DFT results

Crystal & Space group & System & Theory & Smallest-magnitude principal component of the carbon-13 HFC tensor [MHz] & Principal ¹³C hyperfine coupling constant of intermediate magnitude [MHz] & A(¹³C) principal value (largest in magnitude) [MHz] & Core spin-polarisation contribution to the ¹³C Fermi contact term [MHz] \\
\hline
cubic diamond (carbon) & - & O-O pair (O$_{\mathrm{C}}$–O$_{\mathrm{C}}$), charge +1, spin 1/2, about Cs symmetry, nucleus: C with 4 C at 1.53 to 1.55 Å, 2.33 Å from the atom with the most spin, mean of 2 alike & HSE & 39.1 & 39.4 & 52.3 & -3.53 \\
3C-silicon carbide & #216 & Au replacing Si (Au$_{\mathrm{Si}}$), 3C polytype, charge +2, spin 1/2, about C3v symmetry, nucleus: C with 4 Si at 1.87 to 1.89 Å, 2.93 Å from the atom with the most spin, mean of 3 alike & HSE & 6.68 & 6.81 & 19.2 & -4.40 \\